First-principles data

the Sr-Pd-Al compound SrPdAl₄ (Cmcm) was studied in DFT (r2SCAN), where its unscreened plasma energy of the conduction electrons equals 4.92 eV, its smallest eigenvalue of the unscreened plasma frequency tensor equals 3.53 eV, its lowest plasmon excitation energy equals 13.80 eV, its plasmonic quality factor −ε1/ε2 at 633 nm equals 0.36, its opaque-surface solar absorptance α_sol equals 33 % and its luminous transmittance of a 10 nm thick film equals 21 %.
the Y-Ni-Sn compound YNi₂Sn (Pmma) was studied in DFT (r2SCAN), where its unscreened plasma energy of the conduction electrons equals 3.90 eV, its smallest eigenvalue of the unscreened plasma frequency tensor equals 3.25 eV, its lowest plasmon excitation energy equals 14.05 eV, its plasmonic quality factor −ε1/ε2 at 633 nm equals 0.21, its opaque-surface solar absorptance α_sol equals 38 % and its luminous transmittance of a 10 nm thick film equals 28 %.
the Cu-Zn-Al compound Cu₅Zn₄Al (P4/mmm) was studied in DFT (r2SCAN), where its unscreened plasma energy of the conduction electrons equals 8.37 eV, its smallest eigenvalue of the unscreened plasma frequency tensor equals 8.04 eV, its lowest plasmon excitation energy equals 14.04 eV, its plasmonic quality factor −ε1/ε2 at 633 nm equals 1.4, its opaque-surface solar absorptance α_sol equals 23 % and its luminous transmittance of a 10 nm thick film equals 37 %.
Ba4Pt2I (R-3m) was studied in r²SCAN+rVV10, where its unscreened plasma energy of the conduction electrons equals 2.37 eV, its smallest eigenvalue of the unscreened plasma frequency tensor equals 1.19 eV, its lowest plasmon excitation energy equals 5.09 eV, its plasmonic quality factor −ε1/ε2 at 633 nm equals 0.21, its opaque-surface solar absorptance α_sol equals 62 % and its luminous transmittance of a 10 nm thick film equals 74 %.
Sc3Mg2Rh (Cmmm) was studied in DFT (r2SCAN), where its unscreened plasma energy of the conduction electrons equals 2.64 eV, its smallest eigenvalue of the unscreened plasma frequency tensor equals 2.30 eV, its lowest plasmon excitation energy equals 12.43 eV, its plasmonic quality factor −ε1/ε2 at 633 nm equals 0.35, its opaque-surface solar absorptance α_sol equals 42 % and its luminous transmittance of a 10 nm thick film equals 32 %.
Within DFT (r2SCAN), the La-Ru-Sn compound La₆Ru₂Sn (C2/m) is found to have an unscreened plasma energy of the conduction electrons of 2.70 eV, a smallest eigenvalue of the unscreened plasma frequency tensor of 2.39 eV, a lowest plasmon excitation energy of 11.37 eV, a plasmonic quality factor −ε1/ε2 at 633 nm of 0.01, an opaque-surface solar absorptance α_sol of 42 % and a luminous transmittance of a 10 nm thick film of 22 %.
Within DFT (r2SCAN), hexagonal MnPtGa (P63/mmc) is found to have an unscreened plasma energy of the conduction electrons of 6.71 eV, a smallest eigenvalue of the unscreened plasma frequency tensor of 6.57 eV, a lowest plasmon excitation energy of 14.84 eV, a plasmonic quality factor −ε1/ε2 at 633 nm of 0.16, an opaque-surface solar absorptance α_sol of 37 % and a luminous transmittance of a 10 nm thick film of 30 %.
Within DFT (r2SCAN), LaMgPdSi2 (I-4m2) is found to have an unscreened plasma energy of the conduction electrons of 3.92 eV, a smallest eigenvalue of the unscreened plasma frequency tensor of 3.57 eV, a lowest plasmon excitation energy of 14.82 eV, an onset of interband transitions of 0.34 eV, an opaque-surface solar absorptance α_sol of 50 % and a luminous transmittance of a 10 nm thick film of 29 %.